Calculated properties

1. monoclinic Ag2GaSe3 in Cc: r2SCAN+rVV10 bulk modulus 60 GPa
2. tetragonal Mn2FeZnN in P4/mmm, (100)-oriented surface: r²SCAN (remark: on the MnZn side of (100), next to Mn) barrier to splitting gaseous H2 in r2SCAN 0.13 eV, transition-state energy for splitting H2 in r2SCAN 0.13 eV
3. Ru3Si in P4/mmm, dilute Au solute: r²SCAN heat of solution of Au 0.80 eV, heat of solution of Au at saturation 0.80 eV, change of volume by one atom of Au 4.0 Å³
4. triclinic CrTi2O6 in P-1: r2SCAN+U (remark: the magnetic order is undecided) largest atomic moment 1.78 μB, magnetisation 0.24 T, lead of parallel spins over the best other order 1 meV per magnetic atom
5. CaSeO3 in P21/c: DD-r2SCANH with spin-orbit coupling theoretical band gap 7.29 eV
6. orthorhombic CaAl2Se4 in Cccm: r²SCAN shear modulus 21 GPa, Young's modulus 53 GPa
7. orthorhombic Ti2TaPt5 in Ibam, (110)-oriented surface: r²SCAN surface energy 2.24 J/m²
8. cubic MgPtIn in F-43m, (110)-oriented surface: r²SCAN work function 4.04 eV
9. tetragonal Nb4FeSi in P4/mcc: r2SCAN+rVV10 density 7.85 g/cm³, energy above competing phases 80 meV/atom, cohesive energy 6.40 eV/atom, states at Fermi level 0.90 per eV per atom
10. tetragonal BeCdSi2As4 in I-4, Cu_Cd center: the study of a defect (r2SCAN, against HSE06's band edges) defect's formation energy in mid-gap, under the growth that favours it -0.22 eV
11. cubic RhSb3 in Im-3, (301)-oriented surface: r2SCAN+rVV10 surface energy 1.19 J/m²
12. Co2RuSn in Fm-3m, (100) surface: r²SCAN surface energy 1.42 J/m²
13. tetragonal TmCuGa3 in I4mm: r²SCAN (remark: 4f moments left out) magnetic moment 0.00 μB per atom
14. monoclinic TiNbSbO6 in P21/c: r²SCAN density 5.36 g/cm³, energy above competing phases 9 meV/atom, cohesive energy 6.05 eV/atom
15. monoclinic HfZr5N5 in C2/m: GGA-PBEsol volume 12.8 Å³ per atom
16. tetragonal Zn8Te7Se in P-42m: HSE06 with spin-orbit coupling where it matters, averaged at 300 K, over all directions mean hole mass in HSE06 0.48 mₑ